We ran TM on Fe4TaHf3 in P4/mmm and found that its electronic density of states near the Fermi level (within about 0.4 eV) is 0.573 states/eV per atom, its spin polarization near the Fermi level is 50.55 % and its maximum spin magnetic moment on a single atom is 0.810 μ_B.